- L21 GdPd2In: DFT-r2SCAN ΔEf -0.81 eV atom⁻¹
- GdMg3Rh5B (P2/m): DFT-r2SCAN ΔEf -0.55 eV atom⁻¹
- CaSnN2 (#141): DFT-r2SCAN ΔEf -0.51 eV atom⁻¹
- AuUSe (#129): DFT-PBE ΔEf -0.69 eV atom⁻¹